DFT results

Y + Ta system (two neutral atoms in free space), lowest-lying state found, measured from the free-atom dissociation limit | scalar-relativistic MP2 (remark: not checked against measurements; lacks spin-orbit coupling, which matters here) | two-body interaction energy at 1.1 Å separation 136.7 eV | two-body interaction energy at 1.2 Å separation 86.30 eV | two-body interaction energy at 1.3 Å separation 54.66 eV | two-body interaction energy at 1.4 Å separation 33.61 eV | two-body interaction energy at 2 Å separation -0.882 eV
Rh + Cs system (two neutral atoms in free space), lowest-lying state found, measured from the free-atom dissociation limit | scalar-relativistic PBE0 (remark: not checked against measurements) | two-body interaction energy at 0.35 Å separation 9118.3 eV | two-body interaction energy at 0.4 Å separation 6317.0 eV | two-body interaction energy at 0.45 Å separation 4570.4 eV | two-body interaction energy at 0.5 Å separation 3390.5 eV | two-body interaction energy at 0.6 Å separation 1921.1 eV | two-body interaction energy at 0.7 Å separation 1112.3 eV
the gas-phase dissociative ionization e⁻ + SiMe3(tBu) → SiMe2(tBu) + CH3⁺ + 2 e⁻ | r²SCAN-D4//ωB97X-D3(BJ) (remark: not checked against measurements) | thermochemical threshold Eth(0 K) 13.76 eV
scandium trialuminide (Al₃Sc) in #221, substitutional Ru on the Sc sublattice at an anti-phase boundary on (111), fault vector 1/2[11̄0] | r²SCAN (VASP) | ΔV_rel at a site remote from the fault plane -8.1 Å3
amorphous InGaZnO₄ film surface with an areal OH density of 6.9/nm², reaction [C6H6N]* + Hf(NMe2)4 → NMe2* + [C6H6N]Hf(NMe2)3 (Hf(NMe2)4 = tetrakis(dimethylamido)hafnium) at a full inhibitor layer of aniline (bound by aniline + OH* → C6H6N* + H2O; 4.3 per nm²), less one molecule per cell,, 1.16 nm² periodic slab, gas held at 10 Pa | transition-state theory on optB88-vdW//r²SCAN+rVV10 (remark: not checked against measurements; may be too low, as electrons probably enter the slab's coarsely sampled conduction band; one patch of a glass that a learned potential made; the slab has a lower form; with estimated vibrations) | log10(net TOF / s⁻¹) at 150 °C, without competing reactions -23.4 | log10(net TOF / s⁻¹) at 250 °C, without competing reactions -20.1 | log10(net TOF / s⁻¹) at 350 °C, without competing reactions -17.9
gaseous C2H3, name: vinyl radical | ωB97M-V//ωB97X-D3(BJ) | C 2p component of the MO emptied upon vertical ionization 77 % | H 1s component of the MO emptied upon vertical ionization 15 % | C 2s component of the MO emptied upon vertical ionization 6 % | RMS radius of the vertically ionized orbital 1.3 Å
O at the Σ19 (331)[1-10] symmetric tilt grain boundary in fcc Cu, interstitial solute, 3.59×10¹⁴ atoms/cm² | PBEsol + Landauer transport (remark: the same calculation in r2SCAN missed its lab check on pure metals' clean boundaries; the solute changed the boundary's structure; may not be converged) | change in specific resistance relative to the clean grain boundary 0.144 fΩ m² | specific resistance 0.396 fΩ m² | average reflection probability R 31.4 % | ballistic Landauer conductance per unit area 0.7935 ×10¹⁵ S/m²
gas-phase reaction SiCl3(CH2CH2CH3) + B(OH)(OSiH3)2 → SiCl2(CH2CH2CH3)(OB(OSiH3)2) + HCl, second reactant: a molecular model of boron's hydroxyl; surface modeled: silica | ωB97M-V//ωB97X-D3(BJ) (remark: not checked against measurements; part of the path wasn't followed, so the barrier may be higher) | enthalpy barrier at 298 K with respect to the free reactants on the singlet potential energy surface 90.7 kJ mol⁻¹
gaseous InCl2(NMe2)⁻, doublet, anion of: dichloro(dimethylamido)indium | ωB97X-D3(BJ) | In–Cl interatomic distance (central atom to ligand) 2.455 Å | In–N distance 2.100 Å | ∠Cl–In–Cl 110 degrees | θ(Cl–In–N) 103 degrees
intermediate of the gas-phase reaction SiCl(CH3)3 + Si(NH2)4 → Si(CH3)3(NHSi(NH2)3) + HCl, singlet, whose only reacting bonds are the old H-N and the new Si-N; second reactant: a molecular model of an amino group; surface modeled: silicon nitride | ωB97M-V//ωB97X-D3(BJ) (remark: not checked against measurements) | enthalpy change from the free reactants at 298 K 9.2 kJ mol⁻¹
iridium monoboride (IrB) in #63 | RPBE//rev-vdW-DF2 (remark: not checked against measurements) | enthalpy of formation at 298 K (harmonic approximation) -0.243 eV/atom
C–O bond scission of adsorbed CO to C* and O* on Co(0001) | rev-vdW-DF2 (remark: this method missed its lab check) | reaction barrier measured from the adsorbed reactant 2.28 eV | transition-state energy referenced to the vapour-phase reactant 0.49 eV
NCl⁺ + Br + 2e⁻ channel in electron ionization of gaseous NClBr | r²SCAN-D4//ωB97X-D3(BJ) (remark: not checked against measurements) | thermochemical threshold Eth(0 K) 12.55 eV
pristine CoSi₂(111) terminated by a complete Si–Co–Si triple layer, Ta atom (in Cl3Ta; bonded to 3 Cl, and to 4 Si and 3 Co of the surface) of reacted TaCl5 (split into Cl3Ta (on Co and Si), Cl (on Si) and Cl (on Co and Si)), adsorption density 0.91 nm⁻² | r²SCAN ΔSCF on r²SCAN+rVV10 geometries (remark: not checked against measurements; other products may be lower; less sure for a transition metal in a compound) | Ta 4f7/2 chemical shift from tantalum bonded to 5 Cl in the free TaCl₅ molecule, vacuum-referenced by adding the adsorbate-free surface's work function -5.16 eV | initial-state Ta 4f7/2 binding energy shift (vs. Ta bound to 5 Cl in gaseous TaCl₅, work function of the adsorbate-free surface added) -2.06 eV | screening contribution to the Ta 4f7/2 binding energy shift with respect to Ta bound to 5 Cl in gaseous TaCl₅, with the work function of the adsorbate-free surface added -3.10 eV
Ti + Ta system (two neutral atoms in free space), lowest-lying state found, measured from the free-atom dissociation limit | scalar-relativistic PBE0 (remark: not checked against measurements) | two-body interaction energy at 0.7 Å separation 629.7 eV | two-body interaction energy at 0.8 Å separation 362.8 eV | two-body interaction energy at 0.9 Å separation 213.1 eV
diffusion of the Si self-interstitial along the (111) twin boundary in MnP-type NiSi | DFT-PBEsol (remark: not checked against measurements; the defect's lowest form includes an antisite, and might come apart) | segregation energy relative to the same defect in bulk NiSi (negative = favourable) -2.04 eV
amorphous InGaZnO_x (In/Ga/Zn molar ratio 1/3/2), O atom (bonded to 1 Ga and 2 Zn; to 2 Ga and 2 Zn without the defect; 2.68 Å from the defect) at interstitial H (charge -1; as H on metal; nearest metals Zn at 1.8 Å, In at 1.8 Å, Ga at 2.6 Å, Zn at 2.9 Å and Zn at 3.0 Å) | DFT-r2SCAN (remark: not checked against measurements; a learned potential made the glass; usually not the lowest form at this charge; without the cell's charged background, about 0.2 eV higher per unit of positive charge; with the core hole its sign may differ) | initial-state O 1s core-level shift (CLS) from the mean O binding energy in the defect-free film -0.34 eV | initial-state O 1s core-level binding energy shift relative to the same atom in the defect-free structure -0.02 eV
the gas-phase reaction Zr(vinyl)Cl3 → ZrHCl3 + C2H2 | PBE0-D3(BJ) (remark: not checked against measurements; the saddle lies below the separated products) | single-step enthalpy barrier at 298 K 180.0 kJ mol⁻¹ | molar entropy of activation for one step at 298 K and 1 bar -6 J/(mol K)
Ga-Zn-O in the amorphous phase (Ga:Zn at. ratio 1:2), Zn atom (neighbours O at 1.91, 1.98 and 2.11 Å; nearest metal Ga at 3.05 Å; 2.01 Å from the defect) at an O vacancy (charge +1; the missing O was bonded to 1 Ga and 2 Zn; nearest metals Ga at 1.7 Å, Zn at 2.0 Å, Zn at 2.3 Å, Ga at 3.2 Å and Ga at 3.5 Å) | DFT-r2SCAN (remark: not checked against measurements; a learned potential made the glass; the isotropic part lacks core polarization; this form is never the stable one in HSE06) | isotropic value of the ⁶⁷Zn hyperfine A tensor 124 MHz | principal value of A(⁶⁷Zn) with the smallest magnitude 117 MHz | intermediate-magnitude principal value of the ⁶⁷Zn hyperfine tensor 119 MHz | ⁶⁷Zn hyperfine tensor eigenvalue of greatest magnitude 135 MHz
amorphous Hf2Si2O5N2, reaction Si-N + NH3 → Si-NH2 + H-N of one molecule with one Si-N bond, at one 1.69 Å bond picked as typical, with the attacked Si bonded to 2 O and 2 N, and the leaving N to 3 Si at angles of 120° and 151° to the bond | PBE0-D3(BJ) on r²SCAN+rVV10 geometries (remark: barely checked against measurements; a learned potential made the glass; other bonds change too; probably about 0.2 eV too low, to judge by coupled cluster on molecules; the search is unsure in glasses with a metal; the attacked bond doesn't fully break) | energy of the transition state with respect to the separated reactants (free molecule and glass) 2.26 eV
molybdenum (Mo) in #229, Fᵢ center, ground-state site, F–Mo coordination number 4, fluorine uptake from HF with H₂ evolution | RPBE on rescaled r²SCAN geometries (remark: not checked against measurements) | energy of solution ΔE_sol (ZPE not included) 4.68 eV | dissolution energy with r2SCAN zero-point correction 4.66 eV
hydroxylated α-Al₂O₃(0001) slab carrying 15.3 bridging OH groups per square nanometer of surface, O atom (in H2HfO2; bonded to H and Hf; one of 2 alike) of the adsorbed product of the step O-H* + O-Hf(OH)3* → (O)2Hf(OH)2* + H2O (earlier: HfCl4 binds at O-H and loses Cl as HCl, then H2O replaces the grafted group's Cl with OH, releasing HCl (three times)), adsorption density 0.73 nm⁻² | r²SCAN on r²SCAN+rVV10 geometries (remark: the product may have lower forms) | atoms-in-molecules (AIM) charge on O in the ground state -1.34 e | Bader charge on O in the core-hole state, including the charge of the hole -0.80 e | increase in the adsorbate's Bader electron population with the core hole (an overestimate of the charge transfer) 0.23
(CH₃)₃CN ligand loss from Ta((CH₃)₃CN)(NH₂)* to give Ta(NH₂)* and (CH₃)₃CN* on the N-terminated ε-TaN(101̄1) surface | harmonic transition-state theory on RPBE//rev-vdW-DF2 | log10 k_fwd (s⁻¹) at 200 °C 0.8 | log10 k_fwd (s⁻¹) at 300 °C 3.0 | log10 k_fwd (s⁻¹) at 400 °C 4.5 | common logarithm of the rate constant of the back reaction in s⁻¹ per site, at 300 °C and unit coverages 7.6
clean (110) surface of RuAl, surface Al atom (bonded to 6 Ru and 4 Al, and to Ta of the adsorbate; level with the adsorbate-free surface's top heavy atom; one of 2 alike) beside reacted TaCl5 (split into Cl4Ta (on Al and Ru) and Cl (on Al and Ru)), adsorption density 1.00 nm⁻² | r²SCAN+rVV10 (remark: other products may be lower) | shortest Al–Ru bond 2.52 Å | longest Al-Ru bond distance 2.59 Å | smallest bonded Al–Al distance 2.92 Å | longest Al-Al bond distance 2.98 Å | surface–adsorbate Al–Ta bond length 3.11 Å